[r2SCAN+rVV10] clean AlN(11-20) surface, neutral Be atom on Al's site, 1.07 nm² cell (remark: this method missed its lab check; includes a rearrangement of the surface): ΔE_seg from layer 5 to the surface layer (negative = favourable) = -1.38 eV, segregation energy from the fifth atomic layer to the second atomic layer (negative if favourable) = -0.35 eV, E_seg (layer 5 → layer 3), negative if favourable = 0.06 eV, segregation energy from the fifth atomic layer to the fourth atomic layer (negative if favourable) = -0.11 eV
[rev-vdW-DF2//r2SCAN+rVV10] H-covered diamond(110), neutral Sn atom on C's site, 1.07 nm² cell (remark: r2SCAN+rVV10 missed its lab check; includes a rearrangement of the surface): segregation energy to the first atomic layer from the fifth (negative values favor segregation) = -7.53 eV, segregation energy E(atomic layer 2) − E(atomic layer 5) = -2.85 eV, E_seg (atomic layer 5 → 3, negative if favorable) = -0.66 eV, energy of the substituent in layer 4 relative to layer 5 (negative if favourable) = -0.14 eV